DFT results

W2MoSi6 [Fmmm] | PET-MAD-S 1.6 (machine-learned potential) | incompressibility: 199 GPa
HgZnSe2 [P3m1] | DFT (PBEsol) | incompressibility: 56 GPa
rhombohedral Bi2PdPtY2 [R3m] | PET-MAD-S 1.6 (machine-learned potential) | incompressibility: 91 GPa
HfMoN2 [P-6m2] | DFT (PBE) | incompressibility: 289 GPa